Simulation summary

r2SCAN predicts that F_N at an a-type edge threading dislocation in hexagonal GaN in #186 (Burgers vector 1/3⟨11-20⟩, line along [0001], glide plane (1-100), core structure: 5/7 ring, one defect per 10.4 Å of line) has a nearest-neighbour distance of F in the bulk, charge state +2 of 2.21 Å and a Löwdin partial charge of F in the bulk for the +2 charge state of -0.41 e.